Computed values

CoCu (R-3m), at 10 GPa by PET-OMat-S (machine-learned potential) -> volume 10.7 Å³/atom
YPo (P6_3/mmc) by rev-vdW-DF2 -> density of states within about 0.2 eV of the Fermi level 0.743 states/eV per atom, shear modulus (Hill average) 23.80 GPa, Young's modulus (Hill average) 62.36 GPa, elastic constant C11 78.39 GPa, elastic constant C12 38.34 GPa, elastic constant C13 43.16 GPa
Sc2MnTeO8 (Cmmm), spins ferromagnetic by HSE06 hybrid DFT -> calculated band gap 2.10 eV
Cs2NiF5 (P4/mmm) by r2SCAN meta-GGA -> volume 20.8 Å³/atom
NaAuH2S2 (Pm), on the lattice of NaAgH2S2 by r2SCAN meta-GGA -> mean electron effective mass 0.24 m_e
GaAl5SbAs5 (Pmm2), +1.5% shear strain between [100] and [010] by DFT (PBEsol) -> hole mass (harmonic mean over directions) 0.222 m_e, energy relative to the unstrained cell 0.442 meV/atom, shear stress 0.395 GPa
NiAs-type niobium(II) sulfide, at 5 GPa by r2SCAN meta-GGA -> density of states within about 0.2 eV of the Fermi level 0.640 states/eV per atom, mean Fermi velocity 5.444 10⁵ m/s
Ba2UCoO6 (Fm-3m) by HSE06 hybrid DFT -> net magnetic moment 0.30 μB/atom